Simulation summary

Crystal	Symmetry	System	Theory	Remark	Result
SiH3(NMe2) adsorbed on amorphous HfO2 with 6.7 OH per nm²	-	coverage 0.84 per nm², intact	RPBE-D3//r²SCAN+rVV10	not checked against measurements; one small patch, and a learned potential made the glass	adsorption energy, negative when adsorption is favourable -0.91 eV
gaseous InCl2(NiPr2)⁺	-	doublet, cation of: dichloro(diisopropylamido)indium	ωB97X-D3(BJ)	-	Hirshfeld charge on In 0.69 e; Hirshfeld charge on each Cl atom -0.16 e; Hirshfeld charge on the diisopropylamido ligand 0.62 e; unpaired spin population on indium from Hirshfeld analysis 0.02; spin population (Hirshfeld) of each chlorine atom 0.00; Hirshfeld spin population on the diisopropylamido ligand 0.98
4H-SiC	P63mc	P on Si's site next to a vacancy of Si, 4H polytype, charge -3, on the Si site with 4 C at 1.88 to 1.89 Å and the Si site with 4 C at 1.89 to 1.90 Å	r2SCAN	such values missed their lab check	average change in silicon 2p binding energy from its perfect-crystal value for 2 atoms 3.4 Å from the defect center (initial-state approximation) -1.55 eV; initial-state C 1s core-level binding energy shift relative to the pristine crystal for an atom 3.4 Å from the defect center -2.70 eV; average change in silicon 2p binding energy from its perfect-crystal value for 2 atoms 4.0 Å from the defect center (initial-state approximation) -1.53 eV
the reaction W(CH3)Br* → WBr* + CH3* on W(110)	-	-	optB88-vdW//rev-vdW-DF2	this method puts whole depositions too far uphill	ΔE_rxn (species adsorbed separately) 0.20 eV
Hf(NEt2)4 adsorbed on Si0.5Ge0.5(100)-(2×1), with one H on each dimer atom	-	coverage 0.41 per nm², intact	HSE06-D3//r²SCAN+rVV10	not checked against measurements; one random arrangement of the alloy	adsorption energy, negative when adsorption is favourable -0.98 eV
N on O's site in amorphous InGaZnO4 of low density (5.24 g/cm³)	-	mean over sites, Fermi level at the conduction band minimum, against ½N2 and ½O2	HISS	a learned potential made the glass; not checked against measurements, and a related check on crystals missed; a single hole may be bound too weakly	E_form, charge state 0 4.68 eV
the gas-phase dissociative ionization e⁻ + NiMe2 → NiMe⁺ + CH3 + 2 e⁻	-	-	PBE0-D3(BJ)//ωB97X-D3(BJ)	not checked against measurements; a ground state's spin is unsure	0 K thermochemical threshold energy 9.79 eV
(Zn, Si)-codoped w-AlN with Zn on 8.33% and Si on 8.33% of cation sites	-	(0001) film at -1% biaxial strain, one quasi-random Al40Zn4Si4N48 cell, single domain	r²SCAN+rVV10	not checked against measurements	second-order elastic constant C11 415 GPa; second-order elastic constant C12 154 GPa; second-order elastic constant C13 110 GPa; second-order elastic constant C33 409 GPa; second-order elastic constant C44 113 GPa
gas-phase dissociative ionization e⁻ + MoO(OEt) → Mo(OEt)⁺ + O + 2 e⁻	-	-	B2GP-PLYP-D3(BJ)//ωB97X-D3(BJ)	not checked against measurements	0 K thermochemical threshold energy 13.88 eV
individual Cu adatom on a one-atom-thick Ru overlayer lattice-matched to its Cu(111) substrate	-	-	PBEsol	the added element's arrangement is assumed	shortest adatom–Ru bond length at the saddle point of the hop with the lowest activation energy 2.49 angstrom; transition-state height above the clean surface's topmost atom, for the lowest-barrier hop 1.97 angstrom; net atomic charge from Bader analysis at the saddle of the easiest hop 0.14 e; unsigned Hirshfeld spin moment of the adatom in the transition state for the easiest hop 0.00 μ_B
an extra Ru atom in borophosphosilicate glass with three B and two P to 14 Si	-	charge +3, Fermi level at mid-gap, mean over cells' lowest sites	r²SCAN+rVV10 on r²SCAN geometries	not checked against measurements; the glass is a bond-switching model	solution energy relative to bulk Ru 8.91 eV; solution energy relative to a free Ru atom 2.24 eV
wurtzite Al₀.₈₃Sc₀.₁₇N with 8.33% Ga on the cation sublattice	-	stress-free, one quasi-random Al36Sc8Ga4N48 cell, single domain	PBEsol	the same calculation in r2SCAN+rVV10 missed its lab check	33 component of the piezoelectric strain tensor d 11.2 pm/V; 31 component of the piezoelectric strain tensor d -4.4 pm/V; 15 component of the piezoelectric strain tensor d -3.2 pm/V; thin-film piezoelectric coefficient d33,f along c, substrate-clamped 7.23 pm/V
CH₂CH_ads on rhodium (111)	-	-	optB88-vdW//rev-vdW-DF2	the same calculation in rev-vdW-DF2 missed its lab check	E_f (vs. CH₄(g), H₂(g)) 1.63 eV
gas-phase dissociative ionization e⁻ + ScCl2(OiPr) → ScCl2⁺ + OiPr + 2 e⁻	-	-	ωB97M-V//ωB97X-D3(BJ)	not checked against measurements	0 K thermochemical threshold energy 12.24 eV
InAs	F-43m	antiphase boundary on (110), after sliding sideways from the ideal structure, under 3% tensile strain along the plane's normal, counting the work against that constant stress, repeated every 31 Å	HSE06 on r²SCAN geometries	not checked against measurements; the cell has little or no gap; a shift away from the gap comes only from the repetition; the bands overlap	computed bandgap narrowing 0.128 eV; VBM shift relative to the perfect crystal 0.209 eV; conduction band minimum relative to that of the pristine bulk 0.081 eV
the gas-phase reaction CH3CH(CH3)NH2 → CH3CHCH2 + NH3	-	-	CCSD(T)//PBE0-D3(BJ)	the same calculation in ωB97M-V missed its lab check on main-group barriers	ΔH‡_298 (single step) 289.0 kJ mol⁻¹